Calculated properties

formula; symmetry; theory; remark; energy relative to the I-43m structure [meV/atom]
cubic In; Im-3m, No. 229; PBE+D3; doubtful: it includes the strain energy of another functional's geometry; 5.22